{"formula": "BiGaSe3", "sg": "Ama2", "xc": "r2SCAN + SOC", "remark": "The undoped crystal's own electrons and holes change the coefficient by 10 μV/K or more up to 10¹⁸ per cm³ at 900 K, and the second set's often at heavier doping and lower temperature too. Those values hang on the gap, and on giving electrons and holes the same relaxation time. r2SCAN usually makes a gap too narrow. HSE06 gives these bands a gap of 1.48 eV", "Seebeck coefficient at zero doping and T = 600 K [μV/K]": -461, "Seebeck coefficient at zero doping and T = 900 K [μV/K]": -237}
{"formula": "ordered Mg0.25Cd0.75O", "sg": "Cmmm", "xc": "r2SCAN + SOC", "remark": "The undoped crystal's own electrons and holes change the coefficient by 10 μV/K or more up to 10¹⁸ per cm³ at 600 K and up to 10¹⁹ at 900 K, and the second set's often at heavier doping and lower temperature too. Those values, of which some even have their sign reversed, hang on the gap, and on giving electrons and holes the same relaxation time. r2SCAN usually makes a gap too narrow. HSE06 gives these bands a gap of 1.33 eV", "Seebeck coefficient Sa of the undoped material at 300 K [μV/K]": -627, "Seebeck coefficient Sa of the undoped material at 600 K [μV/K]": -244, "Seebeck coefficient Sa of the undoped material at 900 K [μV/K]": -138, "Seebeck coefficient Sb of the undoped material at 300 K [μV/K]": -296, "Seebeck coefficient Sb of the undoped material at 600 K [μV/K]": -148, "Seebeck coefficient Sb of the undoped material at 900 K [μV/K]": -92}
{"formula": "MoO3", "sg": "P4/nmm", "xc": "r2SCAN + SOC", "remark": "The undoped crystal's own electrons and holes change the coefficient by 10 μV/K or more up to 10²⁰ per cm³ at 300 K, up to 10²⁰ at 600 K and up to 10²¹ at 900 K, and the second set's often at heavier doping and lower temperature too. Those values, of which some even have their sign reversed, hang on the gap, and on giving electrons and holes the same relaxation time. r2SCAN usually makes a gap too narrow. HSE06 gives these bands a gap of 0.82 eV", "Seebeck coefficient Sa of the undoped material at 300 K [μV/K]": -190, "Seebeck coefficient Sa of the undoped material at 600 K [μV/K]": -123, "Seebeck coefficient Sa of the undoped material at 900 K [μV/K]": -100, "thermoelectric power of the undoped crystal parallel to the c axis at 300 K [μV/K]": 24, "thermoelectric power of the undoped crystal parallel to the c axis at 600 K [μV/K]": 131, "thermoelectric power of the undoped crystal parallel to the c axis at 900 K [μV/K]": 350}
{"formula": "TlTmSe2", "sg": "R-3m", "xc": "hybrid DFT (HSE06)", "Seebeck coefficient at zero doping and T = 900 K [μV/K]": 363}